Calculations on tetragonal Pb1 S8 Sr1 W2 (I-4) with AK13 yield a theoretical E_g^dir of 1.760 eV.
With mBEEF, we obtain for Sn2GePb (P-6m2) a theoretical VBM–CBM gap of 0.0 eV.
With r2SCAN+rVV10, we obtain for Pb5SnS5Te (P3m1) (-1% biaxial strain in the (0001) plane) a strain perpendicular to the (0001) plane of 1.084 %.
Calculations on hexagonal Ag1 Al1 Y1 (P-62m) with HSE06 yield a theoretical VBM–CBM gap of 0.0 eV.
Calculations on tetragonal iron antimonate (FeSbO4) (I41md) (spins alternating (001) planes) with HSEsol yield a total magnetic moment per atom of 0.0 μB per atom.
Calculations on rhombohedral Cl6 Pt1 Ra1 (R-3m) with PBEsol yield an average volume per atom of 26 Å³ per atom.
Calculations on PuOs2 (P63/mmc) with TASK (remark: doubtful) yield a total magnetic moment per atom of 1.5 μB per atom.
Calculations on chloranil (C6Cl4O2) (at 1.5 GPa) with DD-PBE0 yield a theoretical E_g^dir of 3.389 eV.